Formula; Case; Theory; Softest optical mode frequency at q = 0 (negative if unstable) [1/cm]
MgCl2; two-dimensional crystal, +1% biaxial strain in its plane; LDA; 159.3